Simulation summary

When a Mg interstitial (Mg(i)) in Ge4SeS3 [P-1, triclinic] (an ordered alloy) is calculated with DD-RSH-CAM, the nearest-neighbour Mg–S distance, charge state +2 is 2.39 Å.